Simulation summary

tetragonal hafnium tungsten oxide (HfWO$_5$) (space group I4mm); GGA-PBEsol; mean electron mass 0.43 electron masses
tetragonal Mg$_2$N$_4$SiSn (space group I$\bar{4}$); WC; mean electron mass 0.27 electron masses
rhombohedral Ni$_3$O$_6$Te (space group R3); GGA-PBEsol (remark: doubtful: the gap is so narrow that the bands may be inverted); mean electron mass 0.46 electron masses
rhombohedral tin zinc oxide (Sn$_3$ZnO$_4$) (space group R3m); LDA; mean electron mass 0.68 electron masses
tetragonal lead hafnium titanium oxide (Pb$_2$HfTiO$_6$) (space group P4mm), (110) plane strained biaxially by +1.6%, remaining dimensions unchanged; GGA-PBEsol (remark: doubtful); mean electron mass 0.98 electron masses
orthorhombic magnesium tin zirconium oxide (Mg$_3$SnZr$_2$O$_9$) (space group Cmmm), under 12 GPa pressure; GGA-PBEsol; mean electron mass 0.35 electron masses
NaNbO3 (space group Pm-3m); PBE+SOC; mean electron mass 0.40 electron masses
CdZn4Se5 (space group I-4m2); LDA; mean electron mass 0.08 electron masses
lithium niobite (LiNbO$_2$), under 3 GPa pressure; PBE+SOC; mean electron mass 1.64 electron masses
orthorhombic scandium indium nitride (Sc$_7$InN$_8$) (space group Cmmm); r²SCAN; mean electron mass 0.28 electron masses
orthorhombic BGa$_2$P$_3$ (space group Imm2), under 10 GPa pressure; GGA-PBEsol; mean electron mass 0.32 electron masses
rhombohedral C$_5$Si$_4$Sn (space group R3m), ε$_{biax}$ = +3% in the (0001) plane; GGA-PBEsol; mean electron mass 0.36 electron masses
S$_4$Se$_2$W$_3$, ultrathin sheet; LDA (remark: doubtful); mean electron mass 0.63 electron masses
greenockite (CdS), +6.75% shear deformation between [11$\bar{2}$0] and [0001]; r²SCAN; mean electron mass 0.16 electron masses [expt.: unstrained CdS (P63mc): electron mass 0.2 m_e (300 K)]
rhombohedral Cd$_2$SSe (space group R3m); LDA; mean electron mass 0.06 electron masses
cubic magnesium zirconium nitride (Mg$_4$ZrN$_4$) (space group P$\bar{4}$3m), ε$_{biax}$ = +1% in the (001) plane; rVV10; mean electron mass 0.38 electron masses